When F interstitial migration in Ru (P63/mmc, no. 194) (at the highest-energy saddle point for 3D diffusion, F coordinated by 3 Ru) is calculated with r²SCAN, the Bader charge on F is -0.72 e and the V_Bader(F) is 6.8 Å3.